Relaxed structures from a DFT study of these cases:
- a Si dangling bond (backed by three N) with added Cl near the interface of SiO2 on Si3N4 (model 2)
- a Si dangling bond (backed by three N) near the interface of SiO2 on Si3N4 (model 2)

They can include metastable forms and reference structures, such as a clean host or a free molecule. Learned potentials proposed many of the starting structures, and made any amorphous part.

A periodic cell (ClH16N81O72Si94), relaxed in r2SCAN:
264
Lattice="11.3 0 0 0 11.3 0 -0.2279 0.9257 25.4412" pbc="T T T"
Si 1.511 0.657 0.139
O 9.859 2.139 0.099
O 3.105 3.387 0.119
O 10.482 9.254 0.114
H 6.315 5.026 0.365
N 7.242 5.177 0.749
H 2.415 9.158 0.671
O 10.673 6.55 0.817
Si 8.707 1.29 0.898
N 2.093 5.826 0.861
H 7.636 9.007 0.925
O 2.904 0.934 0.971
N 0.321 0.153 1.239
H 2.605 6.65 1.162
N 6.98 8.297 1.206
Si 0.22 9.699 1.292
N 7.338 2.35 1.352
Si 3.09 2.476 1.469
N 1.823 9.092 1.491
N 9.588 4.231 1.56
Si 7.314 6.631 1.646
Si 7.883 3.955 1.793
H 5.662 0.437 1.916
N 1.568 3.008 2.213
Si 1.729 4.825 2.209
Si 10.187 5.751 2.169
Si 6.005 1.787 2.401
N 9.209 0.841 2.507
N 4.486 2.737 2.482
N 5.854 6.67 2.504
Si 5.873 8.357 2.525
N 8.731 6.521 2.744
Si 10.798 0.193 2.769
N 10.795 9.768 2.832
N 4.31 8.911 2.909
N 0.366 5.565 3.041
Si 2.672 9.318 2.995
H 5.348 6.027 3.081
H 2.638 0.382 3.243
H 10.118 9.134 3.226
N 7.485 4.271 3.49
N 2.762 4.897 3.575
N 2.81 10.868 3.805
Si 1.1 2.456 3.885
Si 3.794 3.533 3.933
Si 8.452 1.238 4.007
N 6.787 1.751 3.977
N 0.269 0.948 4.109
N 6.468 8.939 4.093
Si 8.161 5.689 4.167
N 1.954 8.289 4.179
H 0.988 8.585 4.317
Si 1.216 5.089 4.488
N 2.661 2.418 4.593
Si 4.805 8.807 4.585
Si 6.71 3.351 4.729
N 0.346 3.645 4.902
N 9.181 2.456 5.052
N 5.05 3.778 5.069
N 9.564 5.473 5.198
N 7.014 6.441 5.224
N 4.248 7.224 5.187
N 8.84 11.274 5.193
Si 7.305 8.148 5.34
Si 3.339 11.164 5.436
Si 2.587 7.431 5.499
N 8.99 8.251 5.535
Si 10.075 3.852 5.614
Si 0.413 0.279 5.778
N 1.761 5.922 5.809
N 4.249 9.807 5.822
N 11.193 9.915 5.932
Si 9.448 9.855 5.967
N 4.272 1.126 6.212
Si 2.835 2.045 6.245
Si 5.53 6.724 6.153
N 1.967 0.514 6.338
Si 9.204 1.281 6.294
N 7.354 3.817 6.28
Si 9.564 6.792 6.381
N 6.231 8.254 6.716
Si 4.857 3.88 6.828
N 10.762 1.17 6.923
N 2.065 8.043 7.062
Si 0.518 8.818 7.143
N 3.183 3.493 7.162
N 11.013 7.222 7.157
Si 5.288 9.608 7.211
N 5.46 5.48 7.313
Si 1.263 6.468 7.328
N 10.175 3.823 7.424
Si 7.209 5.193 7.377
N 8.783 10.043 7.539
N 6.119 11.071 7.529
N 8.194 1.452 7.641
Si 5.018 1.088 7.734
Si 7.296 2.865 7.748
N 8.588 6.186 7.66
N 5.624 2.669 7.836
Si 10.838 2.382 8.136
Si 7.686 11.179 8.142
H 9.003 9.307 8.199
N 1.131 2.656 8.639
Si 2.363 3.812 8.618
Si 9.284 4.849 8.587
N 0.122 9.527 8.617
H 11.11 10.488 8.575
N 1.815 5.494 8.674
N 4.457 9.445 8.661
N 7.714 4.154 8.766
H 3.962 8.567 8.84
N 4.244 0.842 9.295
H 7.715 11.063 9.566
N 10.363 1.913 9.833
Si 4.449 10.553 9.941
N 10.117 5.245 10.032
N 3.688 7.293 10.042
N 3.216 3.45 10.149
Si 2.209 6.418 10.068
Cl 6.828 8.18 10.078
Si 0.724 2.169 10.246
H 4.585 6.873 10.239
Si 0.039 8.838 10.167
N 1.364 7.845 10.437
Si 3.567 1.8 10.538
N 9.797 8.105 10.651
N 1.946 1.163 10.818
N 3.061 10.086 10.942
Si 9.673 6.492 11.1
Si 2.909 8.412 11.115
N 5.718 10.751 11.141
N 7.837 1.573 11.23
N 0.211 10.202 11.152
N 0.721 3.519 11.268
Si 9.492 1.992 11.374
H 7.226 2.369 11.375
Si 8.314 8.648 11.386
N 8.576 10.321 11.429
Si 2.296 3.995 11.534
Si 10.713 4.495 11.535
N 2.263 5.64 11.599
Si 1.7 10.973 11.559
O 8.115 6.235 11.663
Si 7.26 11.354 11.721
Si 10.123 10.637 12.014
N 4.405 1.642 12.129
N 9.517 3.499 12.197
N 10.409 0.98 12.428
O 4.654 5.358 12.435
N 10.752 6.018 12.381
Si 5.086 11.392 12.595
N 3.285 7.883 12.695
Si 3.284 6.201 12.846
O 2.669 3.416 12.988
O 7.042 3.909 12.991
N 8.147 8.239 13.086
Si 7.82 6.552 13.284
N 1.536 11.217 13.305
H 3.623 8.53 13.389
N 6.626 11.398 13.377
Si 3.908 2.559 13.529
Si 5.738 4.747 13.463
O 4.053 10.54 13.482
Si 8.586 3.88 13.564
N 10.284 10.135 13.652
Si -0.077 11.572 13.82
O 6.383 6.175 13.969
Si 10.414 6.266 14.089
N 8.884 5.477 14.159
O 4.934 3.587 14.283
Si 9.161 9.045 14.266
Si 2.878 11.29 14.324
O 2.895 5.793 14.369
O 3.423 1.495 14.636
O 8.791 2.779 14.746
O 10.064 7.747 14.73
O 0.324 5.704 14.993
Si 6.915 11.003 15.03
O 8.152 9.918 15.238
O 0.043 0.891 15.28
Si 1.833 5.562 15.564
O 5.595 10.323 15.701
O 2.868 10.54 15.75
O 7.141 1.089 15.881
Si 8.28 2.2 16.183
O 1.908 4.056 16.16
Si 4.243 10.143 16.555
O 2.188 6.649 16.71
Si 10.963 0.875 16.859
O 4.045 8.591 16.926
O 9.416 1.328 16.963
O 7.819 3.507 17.059
O 3.037 2.013 17.335
Si 1.797 3.033 17.405
O 9.011 5.962 17.406
O 0.471 2.117 17.478
O 10.674 8.088 17.537
O 0.061 10.716 17.49
Si 2.963 7.669 17.698
Si 7.898 4.878 17.947
O 4.331 11.062 17.879
O 6.407 5.553 18.067
Si 10.106 6.767 18.308
O 1.801 8.683 18.33
Si 0.249 9.271 18.253
Si 3.76 1.137 18.473
O 0.093 5.866 18.747
O 3.951 6.781 18.676
O 1.808 3.869 18.782
O 4.957 2.058 19.049
Si 5.265 5.943 19.184
O 8.482 4.551 19.418
O 2.713 0.818 19.686
Si 0.843 4.777 19.699
O 9.4 7.294 19.679
O 10.858 9.47 19.732
O 4.694 4.567 19.828
O 8.778 2.106 20.108
Si 4.953 3.064 20.32
O 10.932 3.858 20.319
Si 9.326 3.634 20.437
O 6.031 6.735 20.385
Si 9.871 8.514 20.633
O 1.886 5.445 20.747
O 6.433 11.754 20.781
Si 7.481 1.681 20.992
O 6.431 2.946 20.993
Si 2.937 1.151 21.261
O 3.737 2.589 21.318
O 8.527 9.182 21.256
O 8.904 4.003 21.946
O 10.779 7.954 21.854
O 3.97 11.344 21.869
Si 5.917 6.502 21.996
O 1.519 1.117 22.051
Si 2.662 6.04 22.063
Si 5.561 11.319 22.12
O 4.288 6.256 22.2
O 2.106 7.554 22.167
O 8.163 1.313 22.425
O 6.096 9.849 22.395
Si 7.52 9.105 22.545
O 1.11 9.931 22.548
O 6.631 5.191 22.585
O 6.885 7.615 22.728
Si 0.816 8.358 22.67
Si 0.787 11.403 23.113
Si 7.92 4.428 23.165
O 2.14 5.052 23.234
O 5.871 0.937 23.446
O 10.477 11.544 23.372
Si 7.334 1.57 23.798
O 8.38 9.818 23.752
O 7.245 3.167 23.942
O 8.886 5.19 24.213
O 0.591 8.002 24.216
Si 9.349 10.958 24.441
O 1.033 2.834 24.554
Si 1.559 4.381 24.578
O 1.504 11.616 24.564
N 0.15 5.27 25.065
N 8.243 12.202 25.119
Si 9.863 4.67 25.426
Si 0.428 6.952 25.404

A periodic cell (ClH16N81O72Si94), relaxed in r2SCAN:
264
Lattice="11.3 0 0 0 11.3 0 -0.2279 0.9257 25.4412" pbc="T T T"
Si 1.541 0.655 0.13
O 9.88 2.134 0.09
O 3.132 3.385 0.115
O 10.502 9.257 0.115
H 6.34 5.017 0.373
H 2.445 9.17 0.658
N 7.268 5.169 0.753
N 2.123 5.825 0.844
O 10.701 6.548 0.806
Si 8.73 1.288 0.895
H 7.672 9 0.901
O 2.937 0.932 0.96
H 2.641 6.648 1.137
N 0.352 0.158 1.233
N 7.017 8.292 1.191
Si 0.25 9.705 1.284
N 7.366 2.349 1.361
Si 3.126 2.472 1.465
N 1.858 9.104 1.482
N 9.616 4.227 1.554
Si 7.348 6.628 1.639
Si 7.913 3.953 1.801
H 5.696 0.435 1.936
N 1.607 3.007 2.212
Si 1.768 4.824 2.195
Si 10.219 5.747 2.157
Si 6.038 1.788 2.413
N 9.242 0.848 2.504
N 4.52 2.739 2.485
N 5.889 6.675 2.499
Si 5.915 8.363 2.511
N 8.766 6.521 2.735
Si 10.831 0.2 2.761
N 10.831 9.774 2.827
N 4.354 8.918 2.9
N 0.402 5.563 3.023
Si 2.718 9.327 2.98
H 5.387 6.038 3.084
H 10.148 9.143 3.217
H 2.594 0.385 3.268
N 7.523 4.274 3.502
N 2.798 4.897 3.566
N 2.856 10.875 3.798
Si 1.143 2.464 3.883
Si 3.837 3.538 3.938
Si 8.489 1.251 4.004
N 6.822 1.759 3.988
N 0.31 0.958 4.096
N 6.515 8.947 4.076
Si 8.202 5.697 4.165
N 2.002 8.28 4.151
H 1.027 8.55 4.272
Si 1.246 5.087 4.467
N 2.704 2.424 4.601
Si 4.857 8.807 4.573
Si 6.755 3.357 4.751
N 0.38 3.649 4.894
N 9.211 2.47 5.056
N 5.09 3.78 5.088
N 9.609 5.486 5.194
N 7.058 6.454 5.22
N 4.301 7.219 5.178
N 8.88 11.285 5.183
Si 7.345 8.159 5.329
Si 3.388 11.173 5.43
Si 2.64 7.42 5.464
N 9.033 8.26 5.515
Si 10.113 3.864 5.62
Si 0.453 0.296 5.761
N 1.788 5.929 5.782
N 4.302 9.816 5.8
Si 9.489 9.863 5.946
N 11.236 9.927 5.89
N 4.323 1.121 6.239
Si 5.584 6.725 6.157
N 2.009 0.518 6.328
Si 9.236 1.286 6.29
Si 2.888 2.043 6.25
N 7.39 3.825 6.313
Si 9.604 6.809 6.369
N 6.266 8.271 6.703
N 10.798 1.176 6.915
Si 4.914 3.876 6.854
N 2.12 8.043 7.032
Si 0.583 8.84 7.085
N 3.231 3.477 7.183
N 11.056 7.26 7.152
Si 5.312 9.618 7.208
N 5.514 5.488 7.33
Si 1.301 6.477 7.295
N 10.218 3.851 7.424
Si 7.27 5.201 7.42
N 8.832 10.031 7.519
N 8.233 1.443 7.643
N 6.15 11.056 7.611
N 8.645 6.212 7.659
Si 5.051 1.087 7.779
Si 7.359 2.872 7.787
N 5.68 2.669 7.88
Si 10.841 2.391 8.136
H 8.905 9.219 8.124
Si 7.745 11.162 8.166
H 3.584 8.82 8.544
H 0.026 10.607 8.463
Si 2.378 3.788 8.618
Si 9.375 4.922 8.62
N 1.867 5.486 8.623
N 4.342 9.49 8.581
N 0.296 9.634 8.551
N 1.121 2.671 8.666
N 7.816 4.171 8.797
N 4.216 0.847 9.315
H 7.85 11.024 9.58
N 10.334 1.912 9.819
Cl 6.904 8.229 9.799
Si 4.374 10.531 9.924
N 10.315 5.339 10.024
Si 2.226 6.378 10.02
H 4.524 7.181 10.014
N 3.54 7.419 10.018
Si -0.033 8.992 10.057
N 3.179 3.451 10.171
Si 0.679 2.193 10.272
N 1.06 7.645 10.443
Si 3.546 1.804 10.56
N 9.873 8.106 10.623
N 1.916 1.189 10.833
Si 10.784 6.749 10.931
N 2.923 10.062 10.894
N 0.155 10.241 11.14
N 5.626 10.66 11.134
N 7.777 1.408 11.202
Si 2.808 8.422 11.173
Si 9.403 1.919 11.341
H 7.122 2.17 11.343
N 0.63 3.501 11.346
Si 8.266 8.215 11.41
N 8.497 10.066 11.443
Si 2.218 3.974 11.543
Si 10.573 4.484 11.545
N 2.259 5.628 11.549
Si 1.626 11.011 11.569
O 7.839 6.504 11.664
Si 7.232 11.148 11.698
Si 10.001 10.52 12.026
N 4.392 1.633 12.138
N 9.369 3.469 12.108
N 10.27 0.899 12.425
N 10.851 5.98 12.442
O 4.61 5.432 12.509
Si 5.058 11.366 12.59
N 3.112 7.878 12.734
Si 3.201 6.184 12.867
O 2.657 3.426 12.985
O 6.949 3.926 12.964
N 8.125 8.226 13.211
Si 7.74 6.564 13.305
N 1.474 11.229 13.302
H 3.421 8.529 13.44
O 3.976 10.536 13.447
N 6.592 11.302 13.359
Si 3.885 2.555 13.535
Si 8.493 3.865 13.515
Si 5.686 4.774 13.522
N 10.285 10.057 13.659
Si 11.141 11.536 13.799
N 8.857 5.447 14.074
O 6.356 6.138 14.117
Si 10.372 6.243 14.128
O 4.881 3.591 14.31
Si 9.145 9.01 14.324
Si 2.823 11.292 14.315
O 2.755 5.78 14.364
O 3.377 1.491 14.632
O 8.717 2.764 14.695
O 10.072 7.715 14.794
Si 6.894 10.964 15.023
O 0.218 5.625 15.092
O -0.033 0.874 15.254
O 8.17 9.945 15.293
Si 1.748 5.521 15.602
O 5.565 10.282 15.685
O 2.834 10.527 15.734
O 7.078 1.081 15.844
Si 8.222 2.189 16.141
O 1.888 4.013 16.174
Si 4.211 10.115 16.534
O 2.145 6.608 16.734
Si 10.9 0.855 16.834
O 9.358 1.327 16.935
O 3.994 8.562 16.894
O 7.777 3.502 17.022
O 2.995 1.962 17.344
Si 1.759 2.986 17.412
O 8.984 5.95 17.4
O 0.425 2.082 17.465
O 10.646 8.067 17.541
O 0.005 10.696 17.47
Si 2.927 7.649 17.695
Si 7.868 4.861 17.924
O 4.31 11.025 17.865
O 6.381 5.541 18.053
Si 0.215 9.26 18.242
Si 10.082 6.744 18.308
O 1.77 8.675 18.32
Si 3.744 1.097 18.471
O 0.069 5.838 18.741
O 3.93 6.779 18.679
O 1.774 3.822 18.789
O 4.938 2.032 19.036
Si 5.245 5.93 19.173
O 8.455 4.521 19.394
O 2.716 0.768 19.698
Si 0.819 4.751 19.696
O 9.387 7.273 19.687
O 10.834 9.461 19.726
O 4.672 4.549 19.809
O 8.756 2.085 20.107
Si 4.936 3.047 20.3
O 10.905 3.84 20.319
Si 9.3 3.617 20.424
O 6.026 6.709 20.375
Si 9.855 8.503 20.63
O 1.868 5.421 20.738
O 6.408 11.743 20.8
Si 7.46 1.669 20.995
O 6.411 2.936 20.982
Si 2.932 1.133 21.265
O 3.725 2.574 21.305
O 8.513 9.177 21.255
O 8.878 3.998 21.931
O 10.766 7.955 21.856
O 3.958 11.338 21.907
O 1.509 1.115 22.047
Si 2.656 6.03 22.042
Si 5.912 6.49 21.987
O 2.096 7.545 22.133
O 4.28 6.25 22.183
Si 5.55 11.315 22.15
O 8.15 1.307 22.427
O 6.094 9.85 22.433
O 1.11 9.926 22.539
O 6.621 5.186 22.6
Si 7.517 9.099 22.552
O 6.877 7.608 22.715
Si 0.815 8.353 22.653
Si 0.788 11.397 23.108
Si 7.918 4.424 23.165
O 2.151 5.051 23.228
O 10.479 11.541 23.371
O 5.867 0.941 23.47
Si 7.336 1.568 23.808
O 8.391 9.806 23.756
O 7.253 3.165 23.954
O 8.903 5.182 24.203
O 0.613 7.993 24.202
Si 9.358 10.951 24.442
O 1.061 2.832 24.547
Si 1.583 4.378 24.574
O 1.515 11.61 24.555
N 0.172 5.264 25.063
N 8.255 12.198 25.123
Si 9.882 4.666 25.416
Si 0.453 6.947 25.392

A periodic cell (ClH16N81O72Si94), relaxed in HSE06:
264
Lattice="11.3 0 0 0 11.3 0 -0.2279 0.9257 25.4412" pbc="T T T"
Si 1.516 0.663 0.143
O 9.857 2.138 0.101
O 3.107 3.39 0.133
O 10.489 9.267 0.116
H 6.306 5.019 0.376
H 2.426 9.172 0.676
N 7.233 5.17 0.755
O 10.673 6.543 0.828
Si 8.709 1.29 0.901
N 2.088 5.814 0.866
H 7.617 8.988 0.918
O 2.911 0.934 0.969
N 0.329 0.159 1.244
H 2.617 6.627 1.16
N 6.973 8.278 1.221
Si 0.231 9.709 1.29
N 7.341 2.346 1.355
Si 3.094 2.471 1.474
N 1.832 9.101 1.492
N 9.581 4.225 1.559
Si 7.31 6.617 1.659
Si 7.88 3.952 1.795
H 5.662 0.437 1.911
N 1.573 2.993 2.219
Si 1.722 4.805 2.208
Si 10.184 5.737 2.172
Si 6.01 1.784 2.4
N 9.213 0.84 2.505
N 4.489 2.728 2.485
N 5.857 6.656 2.525
Si 5.872 8.342 2.539
N 8.729 6.505 2.748
Si 10.801 0.193 2.769
N 10.802 9.772 2.826
N 4.314 8.905 2.917
N 0.363 5.54 3.04
Si 2.677 9.315 2.998
H 5.348 6.013 3.095
H 2.669 0.375 3.246
H 10.13 9.135 3.218
N 7.482 4.261 3.489
N 2.755 4.878 3.575
N 2.813 10.86 3.811
Si 1.104 2.448 3.89
Si 3.791 3.518 3.931
Si 8.457 1.235 4.003
N 6.791 1.742 3.972
N 0.268 0.944 4.111
N 6.463 8.923 4.103
Si 8.159 5.675 4.17
N 1.955 8.29 4.179
H 0.999 8.604 4.33
Si 1.215 5.072 4.486
N 2.663 2.403 4.594
Si 4.801 8.797 4.594
Si 6.71 3.337 4.722
N 0.346 3.633 4.907
N 9.178 2.448 5.052
N 5.05 3.762 5.064
N 9.564 5.46 5.195
N 7.019 6.426 5.239
N 4.244 7.215 5.188
N 8.844 11.27 5.185
Si 7.303 8.135 5.346
Si 3.334 11.154 5.441
Si 2.583 7.424 5.494
N 8.987 8.244 5.535
Si 10.071 3.84 5.616
Si 0.41 0.273 5.775
N 1.758 5.916 5.8
N 4.243 9.797 5.831
N 11.191 9.907 5.928
Si 9.447 9.851 5.96
N 4.268 1.112 6.213
Si 2.835 2.036 6.246
Si 5.525 6.713 6.152
N 1.964 0.509 6.336
Si 9.205 1.27 6.291
N 7.352 3.806 6.268
Si 9.56 6.781 6.374
N 6.223 8.242 6.713
Si 4.862 3.864 6.819
N 10.761 1.161 6.922
N 11.011 7.207 7.144
N 2.055 8.032 7.054
Si 0.507 8.801 7.134
N 3.188 3.481 7.16
Si 5.288 9.599 7.212
N 5.461 5.464 7.302
Si 1.262 6.459 7.319
N 10.165 3.808 7.422
Si 7.21 5.185 7.354
N 8.781 10.046 7.525
N 6.117 11.062 7.529
N 8.194 1.447 7.636
Si 5.018 1.079 7.731
Si 7.297 2.859 7.736
N 8.588 6.173 7.652
N 5.628 2.657 7.826
Si 10.833 2.373 8.135
Si 7.686 11.176 8.136
H 9.045 9.341 8.2
N 1.128 2.65 8.63
Si 2.362 3.803 8.611
Si 9.275 4.837 8.579
N 0.097 9.499 8.608
H 11.14 10.475 8.577
N 7.706 4.15 8.749
N 1.817 5.486 8.665
N 4.468 9.433 8.666
H 3.971 8.559 8.848
N 4.244 0.833 9.289
H 7.724 11.06 9.562
N 10.37 1.91 9.83
Si 4.456 10.548 9.938
N 10.104 5.231 10.028
N 3.69 7.288 10.034
N 3.212 3.436 10.138
Si 2.215 6.41 10.057
Cl 6.834 8.173 10.082
Si 0.73 2.166 10.238
H 4.587 6.87 10.23
Si 0.041 8.821 10.162
N 1.369 7.835 10.429
Si 3.564 1.786 10.53
N 9.804 8.093 10.654
N 1.947 1.154 10.809
N 3.068 10.078 10.937
Si 9.674 6.481 11.096
Si 2.908 8.404 11.107
N 0.22 10.191 11.135
N 5.727 10.747 11.131
N 7.853 1.557 11.233
N 0.724 3.513 11.261
Si 9.505 1.977 11.372
H 7.245 2.355 11.377
Si 8.319 8.633 11.385
N 8.58 10.306 11.422
Si 2.299 3.987 11.521
Si 10.711 4.481 11.524
N 2.271 5.632 11.586
Si 1.704 10.963 11.551
O 8.118 6.236 11.657
Si 7.268 11.341 11.717
Si 10.13 10.62 11.998
N 4.405 1.629 12.115
N 9.527 3.482 12.198
N 10.424 0.961 12.416
O 4.66 5.359 12.431
N 10.753 6.002 12.369
Si 5.089 11.383 12.582
N 3.283 7.873 12.684
Si 3.287 6.193 12.836
O 2.681 3.411 12.97
O 7.053 3.914 12.976
N 8.152 8.226 13.081
Si 7.828 6.542 13.277
N 1.543 11.202 13.296
Si 5.746 4.742 13.449
H 3.632 8.521 13.371
N 6.627 11.387 13.366
Si 3.915 2.55 13.509
O 4.06 10.53 13.471
Si 8.592 3.877 13.557
N 10.292 10.117 13.632
Si -0.07 11.55 13.807
O 6.393 6.163 13.963
N 8.894 5.472 14.148
Si 10.422 6.26 14.075
O 4.947 3.573 14.256
Si 9.167 9.034 14.251
Si 2.889 11.282 14.309
O 2.897 5.786 14.357
O 3.427 1.489 14.616
O 8.789 2.788 14.747
O 10.07 7.739 14.714
O 0.334 5.707 14.978
Si 6.924 10.996 15.019
O 8.159 9.912 15.217
O 0.03 0.859 15.269
Si 1.838 5.568 15.556
O 5.609 10.321 15.7
O 2.885 10.54 15.736
O 7.161 1.081 15.865
Si 8.286 2.201 16.179
O 1.905 4.072 16.171
Si 4.255 10.15 16.549
O 2.199 6.662 16.69
Si 10.964 0.864 16.848
O 4.05 8.605 16.938
O 9.425 1.338 16.96
O 7.821 3.503 17.059
O 3.049 2.042 17.352
O 0.488 2.1 17.45
Si 1.794 3.041 17.407
O 9.006 5.96 17.421
O 10.666 8.081 17.546
O 0.053 10.708 17.49
Si 2.966 7.673 17.691
O 4.336 11.079 17.863
Si 7.896 4.871 17.951
O 6.407 5.545 18.073
Si 10.095 6.768 18.324
O 1.795 8.677 18.322
Si 0.244 9.266 18.252
Si 3.769 1.145 18.474
O 3.951 6.775 18.661
O 1.772 3.867 18.786
O 0.078 5.872 18.776
O 4.969 2.053 19.055
Si 5.259 5.936 19.181
O 8.481 4.541 19.418
O 2.729 0.808 19.687
Si 0.826 4.776 19.717
O 9.389 7.306 19.686
O 10.857 9.468 19.73
O 4.691 4.559 19.821
O 8.771 2.106 20.123
Si 4.952 3.06 20.321
O 10.92 3.86 20.338
Si 9.316 3.633 20.447
O 6.012 6.726 20.389
Si 9.87 8.522 20.636
O 1.877 5.43 20.765
O 6.434 11.758 20.797
Si 7.476 1.686 21.006
O 6.424 2.946 21.003
Si 2.945 1.141 21.261
O 3.737 2.581 21.314
O 8.53 9.187 21.265
O 8.885 4.009 21.949
O 10.779 7.964 21.854
O 3.978 11.344 21.879
O 1.526 1.099 22.049
Si 5.906 6.504 21.999
Si 2.655 6.035 22.074
Si 5.565 11.324 22.135
O 4.279 6.256 22.208
O 2.098 7.547 22.17
O 8.159 1.32 22.436
O 6.104 9.859 22.413
O 6.625 5.203 22.601
Si 7.522 9.109 22.551
O 1.113 9.922 22.574
O 6.873 7.623 22.717
Si 0.812 8.352 22.678
Si 0.79 11.399 23.118
Si 7.911 4.431 23.172
O 2.139 5.057 23.253
O 10.481 11.543 23.373
O 5.872 0.943 23.458
Si 7.333 1.576 23.808
O 8.385 9.82 23.757
O 7.24 3.171 23.951
O 8.887 5.185 24.215
O 0.581 7.978 24.216
Si 9.353 10.963 24.442
O 1.041 2.84 24.563
Si 1.561 4.385 24.595
O 1.502 11.623 24.568
N 0.147 5.263 25.083
N 8.246 12.204 25.122
Si 9.858 4.667 25.429
Si 0.423 6.943 25.415
